OH-terminated α-quartz SiO2(0001) (geminal silanols, 9.7 OH/nm²), etch step (*O)2SiCl2 + HCl(g) → (*O)SiCl3 + *OH (HCl breaking the Si-O back bond), in-plane cell area of 1.44 nm² | rev-vdW-DF2//r2SCAN+rVV10 (remark: r2SCAN+rVV10 missed its lab check on barriers) | activation barrier (from the adsorbed state) 1.61 eV | transition-state energy (relative to the separated reactants) 1.35 eV | reverse barrier 0.50 eV | overall barrier (largest rise from any state to a later one) 1.61 eV
rutile stannic oxide in P42/mnm, no. 136, oxygen-site arsenic (As_O), net charge +3, off-centre As in the optimised geometry, akin to an interstitial with an adjacent vacancy | PBEsol (partly with r2SCAN force constants) + T-matrix (remark: not checked against measurements; the defect's scattering is probably a little low; a charged defect's resonance can depend on the cell's size) | lowest resonant phonon-scattering frequency (sharp or broad, from the scattering phase shifts) 1.5 THz
hydrolysis of the Si–N bond in the silicon nitride cluster model Si(NH2)2(OH)-NHSiH3 by water in aqueous solution, no explicit water beyond the model, etchant concentration 1 mol·L⁻¹, associative mechanism | ωB97M-V/SMD//B3LYP-D4 (remark: this method missed its lab check; probably overstates the barrier, as another protonated group would leave first; ωB97M-V's Si-N barriers are far below those from measured etch rates) | Gibbs energy barrier at 25 °C (largest rise from the reactants or any minimum reached first) 100.9 kJ/mol | log10 of the Eyring rate per bond in s⁻¹ (25 °C, in pure water) -4.9
bare Ni(111), ordered monolayer of the thiol C18H38S (R-SH → RS* + ½ H2, R = octadecyl), 4.81 molecules per nm², 1 per cell | rev-vdW-DF2 (remark: this kind of calculation missed its lab check; such changes were mostly too negative) | change in work function on coating -1.88 eV
wurtzite AlN in P63mc, Sc on Al's site next to a vacancy of Al, net spin 2 μB at charge -1 and 1 μB at charge -2 | HISS (remark: such values missed their lab check) | relaxation energy (charge -1, from the geometry of charge -2) 0.89 eV | Huang Rhys factor (charge -1, from the geometry of charge -2) 14 | effective phonon energy (charge -1, along the -1/-2 configuration coordinate) 58 meV | relaxation energy (charge -2, from the geometry of charge -1) 0.91 eV | Huang Rhys factor (charge -2, from the geometry of charge -1) 13 | effective phonon energy (charge -2, along the -1/-2 configuration coordinate) 61 meV
amorphous HfSiO4, reaction Hf-O + CH3OH → Hf-OCH3 + H-O of one molecule with one Hf-O bond, at one 2.19 Å bond picked as typical, with the attacked Hf bonded to 7 O, and the leaving O to 1 Si and 2 Hf at angles of 87° and 136° to the bond | transition-state theory on r2SCAN+rVV10 (remark: not checked against measurements; a learned potential made the glass; other bonds change too; the search is unsure in glasses with a metal; includes the molecule's move from another atom, where it may react more easily; the attacked bond doesn't fully break; no tunnelling or back reaction) | log10 of the rate constant in s⁻¹ (once the molecule is beside the bond, 400 °C) -9.3 | log10 of the rate constant in s⁻¹ (once the molecule is beside the bond, 900 °C) -0.2
baddeleyite-type hafnium dioxide, sulfur–barium defect pair (S_O–Ba_Hf), charge +1, spin 1/2, on the O site with 3 Hf at a mean 2.08 Å, about C1 symmetry, nucleus: S with 2 O at 1.66 to 2.02 Å, 3 Hf at 2.48 to 3.21 Å and 1 Ba at 2.84 Å, part of the defect and with the most spin | DD-PBE0 on HSE06 geometries (remark: this charge is never the stable one; the isotropic part lacks core polarization) | isotropic ³³S hyperfine coupling a 202 MHz | axial ³³S hyperfine coupling b (A∥ = a + 2b) 52.9 MHz
rutile germanium oxide, gold at an interstitial site (Au_i) | HSE06 | distance from the Au atom to its nearest neighbour, O (charge +5) 1.89 Å | distance from the Au atom to its nearest neighbour, O (charge +4) 1.89 Å | distance from the Au atom to its nearest neighbour, O (charge +3) 1.87 Å | distance from the Au atom to its nearest neighbour, O (charge +2) 1.93 Å | distance from the Au atom to its nearest neighbour, O (charge +1) 1.98 Å
amorphous ternary oxide containing indium and gallium in a mole ratio of 1 to 5, Ga atom (bonded to 5 O; 3.81 Å from the defect) at interstitial H (charge -1; as H on metal; nearest metals Ga at 1.5 Å, Ga at 2.7 Å, Ga at 2.8 Å, Ga at 2.9 Å and Ga at 3.1 Å) | LAK on r2SCAN geometries (remark: such values missed their lab check; a learned potential made the glass; usually not the lowest form at this charge; the sign means little, as η is near 1) | quadrupole coupling C_Q of ⁷¹Ga -10.9 MHz
Ir(111) with a quarter monolayer of O adsorbed at fcc hollows in a (2×2) pattern, C atom (bonded to O and Co, and to Ir of the surface; one of 2 alike) of intact adsorbed CoCp(CO)2, adsorption density 0.98 nm⁻² | r2SCAN on r2SCAN+rVV10 geometries (remark: at best metastable, as a reacted form is lower; a bond of the surface opens) | Bader charge of C (ground state) 0.85 e | Bader charge of C (with the core hole, counting its charge) 0.12 e | adsorbate's gain of Bader electrons with the core hole (which overstates the charge transfer) 1.05
cubic calcia in Fm-3m, no. 225, under (111)[11-2] shear, all other stress components relaxed | r²SCAN (remark: past the first instability in r2SCAN) | true shear stress (at 21% shear strain) 16.4 GPa | true shear stress (at 24.5% shear strain) 18.2 GPa | true shear stress (at 28% shear strain) 19.7 GPa | true shear stress (at 31.5% shear strain) 20.8 GPa | true shear stress (at 35% shear strain) 21.7 GPa | true shear stress (at 38.5% shear strain) 22.2 GPa
amorphous Hf0.5Zr0.5O2 film on amorphous SiO2, Si atom (bonded to 4 O at 1.58 to 1.70 Å; 2.3 Å from the defect's centre; 0.9 Å into the amorphous SiO2 from the interface) at interstitial H (charge +1; 1.7 Å into the amorphous SiO2 from the interface) in a stack | r2SCAN ΔSCF on HSE06 geometries (remark: atoms' shifts narrowly missed their lab check; one small model of the interface; the frozen core made Si's shifts 12% too large in test molecules) | core-level Si 2p binding-energy shift (relative to the same atom without the defect) 1.03 eV
the gas-phase ion-pair formation e⁻ + Cr(C2H4)(CO)4 → Cr(C2H4)(CO)3⁻ + CO⁺ + e⁻ | B2GP-PLYP-D3(BJ)//ωB97X-D3(BJ) (remark: not checked against measurements; the double hybrid and the other functionals disagree; spin-contaminated) | thermochemical threshold energy at 0 K 15.20 eV
bixbyite indium sesquioxide in Ia-3, no. 206, indium-site manganese (Mn_In), In site with O coordination number 6 and average bond distance 2.18 Å, supercell moment 3 μB for charge +1, 4 μB for charge 0, metastable atomic arrangement for charge 0 | HISS (remark: the carrier changes its orbital on the way; the host also self-traps holes; such barriers missed their lab check, and real ones can be far lower) | classical capture barrier from the configuration-coordinate curves (hole capture at charge 0) 0.11 eV | Marcus capture barrier (hole capture at charge 0) 0.05 eV
(CH3)2NNH2* → N(CH3)2* + NH2* on PF3/Rh(111) (PF3 precoverage = 3.0 nm⁻²), A = 1.01 nm² | harmonic transition-state theory on r2SCAN+rVV10//rev-vdW-DF2 (remark: the same calculation in rev-vdW-DF2 missed its lab check on clean surfaces' barriers; the layer rearranges into a higher form than its reference, and a lower one may exist; any barrier to entering the layer is left out; the slab's lower magnetic state isn't used; may be too fast, as any rise to the separated fragments isn't counted) | log10 of the reaction probability per collision from the gas (300 °C, if the layer doesn't block it) 0.0
amorphous ternary oxide containing indium and zinc in a mole ratio of 1 to 3, O atom (bonded to 2 In and 2 Zn; 2.56 Å from the defect) at interstitial H (charge -1; as a hydroxyl; nearest metals Zn at 2.5 Å, Zn at 2.6 Å, Zn at 2.7 Å, Zn at 2.7 Å and In at 2.9 Å) | LAK on r2SCAN geometries (remark: such values missed their lab check; a learned potential made the glass; it may ionize in a larger cell; metals trap two of the electrons, and in HSE06 such forms are almost never as stable as charge +1; includes a lasting rearrangement of the glass) | quadrupole coupling C_Q of ¹⁷O -2.80 MHz
rhombohedral lanthanum aluminum oxide, aluminum-site cobalt (Co_Al), total spin moment of 1 μB in the +1 charge state and 0 μB in the 0 charge state | r²SCAN (remark: such energies were too low in their lab check) | vertical emission energy if radiative (electron capture at charge +1) 3.00 eV | vertical photoionization energy (hole release from charge +1) 1.39 eV
orthorhombic antipolar Hf0.5Zr0.5O2 (space group No. 61, Pbca) containing lanthanum on 12.5% of its cation sites and charge-balancing oxygen vacancies on 3.12% of its O sites, in-plane lattice fixed to the polar phase's (111) plane at +2% biaxial strain, most stable orientation of this phase, one Hf14Zr14La4O62 special quasirandom structure | HSE06 on r2SCAN+rVV10 geometries (remark: not checked against measurements; the polar phase is strongly distorted) | highest filled level relative to the polar Pca21 film's (aligned at the anions) -0.05 eV | lowest empty level relative to the polar Pca21 film's (aligned at the anions) -0.11 eV
HfZrO4 in Pc, Si on Hf's site next to W on Hf's site, polar orthorhombic phase, Hf and Zr in alternate (001) planes, charge +1, spin 1/2, about C1 symmetry, nucleus: O with 1 W at 1.97 Å, 1 Hf at 2.18 Å and 1 Zr at 2.22 Å, 1.97 Å from the atom with the most spin | DD-PBE0 on HSE06 geometries | isotropic ¹⁷O hyperfine coupling a 0.45 MHz | axial ¹⁷O hyperfine coupling b (A∥ = a + 2b) -8.16 MHz | quadrupole coupling eQVzz/h of ¹⁷O 3.25 MHz | net spin on the atom (in its Voronoi cell) 0.058 electrons
4H-silicon carbide, scandium–aluminum defect pair (Sc_Si–Al_Si), 4H polytype, charge -1, spin 1/2, on the hexagonal site of Si and the quasi-cubic site of Si, about Cs symmetry, nucleus: Sc with 4 C at 2.09 to 2.17 Å, part of the defect, 2.14 Å from the atom with the most spin | PBEsol on HSE06 geometries | net spin on the atom (in its Voronoi cell) 0.097 electrons
gas-phase ion-pair formation e⁻ + VO(OEt)3 → V(OEt)3⁺ + O⁻ + e⁻ | PBE0-D3(BJ)//ωB97X-D3(BJ) (remark: not checked against measurements) | thermochemical threshold energy at 0 K 10.94 eV
hydroxylated α-phase Al2O3(0001) at 15.3 bridging OH per nm², reaction O-BCl2* + H2O → O-BCl(OH)* + HCl (co-reactant's ligand exchange; following O-H* + BCl3 → O-BCl2* + HCl; the grafted B is bonded to one O of the surface), simulation cell of area 1.37 nm² | HSE06-D3(BJ)//r2SCAN+rVV10 | calculated gap of the thin slab with its surface states (before the step) 5.98 eV | highest occupied level of the slab (before the step, relative to vacuum) -6.97 eV | lowest unoccupied level of the slab (before the step, relative to vacuum) -0.99 eV | calculated gap of the thin slab with its surface states (after the step, with any gaseous product gone) 6.04 eV | highest occupied level of the slab (after the step, with any gaseous product gone, relative to vacuum) -7.12 eV | lowest unoccupied level of the slab (after the step, with any gaseous product gone, relative to vacuum) -1.08 eV
amorphous In-Zn oxide (In:Zn = 5:1), In atom (neighbours O at 2.03, 2.04, 2.04 and 2.08 Å; H at 2.20 Å; nearest metal Zn at 3.08 Å; 2.2 Å from the defect) at interstitial H (charge 0; as H on metal; nearest metals Zn at 1.8 Å, In at 2.2 Å, In at 2.8 Å, In at 3.0 Å and Zn at 3.1 Å) | HSE06 on r2SCAN geometries (remark: a learned potential made the glass; the structure isn't a minimum in HSE06; this form is never the stable one in HSE06) | net s spin on the atom (in its PAW sphere) -0.010 electrons | net p spin on the atom (in its PAW sphere) -0.011 electrons | net d spin on the atom (in its PAW sphere) 0.007 electrons
Si0.5Ge0.5(100)-(2×1), with one Cl on each dimer atom, N atom (in C8H24HfN4; bonded to 2 C and Hf, and to Si of the surface) of reacted Hf(NMe2)4 (turned into C8H24ClHfN4 (with Cl from the slab, on Si)), coverage 0.82 per nm² | PBEsol ΔSCF on r2SCAN+rVV10 geometries (remark: not checked against measurements; one random arrangement of the alloy; other products may be lower) | core-level N 1s binding-energy shift (relative to N bonded to 2 C and Hf in gaseous Hf(NMe2)4) 1.36 eV